First-principles data

An O atom (neighbours Ga at 1.85 Å (which has 5 O), Zn at 2.07 Å (5 O), In at 2.12 Å (6 O); H at 2.16 Å; 2.16 Å from the defect) at interstitial H (charge 0; as H on metal; nearest metals Zn at 1.8 Å, Ga at 2.2 Å, Zn at 2.4 Å, Zn at 2.6 Å and Ga at 2.7 Å) in InGaZnO₄ (amorphous, quench rate = 3 K/ps) was studied in LAK on r2SCAN geometries (remark: a learned potential made the glass; this form is never the stable one in HSE06), where its s-projected atomic spin population (PAW sphere) equals 0.005 electrons and its p contribution to the atom's net spin in its projector augmented-wave (PAW) sphere equals 0.151 electrons.